Computed values

ScInTe3 (Cmc21) by HSE06+D3 → volume per atom 33.3 Å^3/atom
FePd$_{3}$Ni$_{2}$ (Cmmm, No. 65) by LDA → computed VBM–CBM gap 0.00 eV